{"compound": "SrLaCuSe3", "space_group": "Pnma", "method": "r2SCAN", "shear elastic modulus [GPa]": 30, "elastic modulus [GPa]": 77}
{"compound": "Fe2MnB", "space_group": "#62", "method": "r2SCAN", "shear elastic modulus [GPa]": 116, "elastic modulus [GPa]": 292}
{"compound": "CoTiSi", "space_group": "#62", "method": "PBEsol", "shear elastic modulus [GPa]": 109, "elastic modulus [GPa]": 277}
{"compound": "Zr2SiAsS2", "space_group": "#115", "method": "r2SCAN", "shear elastic modulus [GPa]": 60, "elastic modulus [GPa]": 156}
{"compound": "Al3CdAg4", "space_group": "#156", "method": "r2SCAN", "shear elastic modulus [GPa]": 39, "elastic modulus [GPa]": 103}
{"compound": "Zr2CuN3", "space_group": "#166", "method": "r2SCAN", "shear elastic modulus [GPa]": 57, "elastic modulus [GPa]": 155}
{"compound": "Pd17Y2Sr5", "space_group": "#35", "method": "r2SCAN", "shear elastic modulus [GPa]": 34, "elastic modulus [GPa]": 92}
{"compound": "CdGe2I2Br4", "space_group": "P-3m1", "method": "r2SCAN+D4", "shear elastic modulus [GPa]": 9, "elastic modulus [GPa]": 23}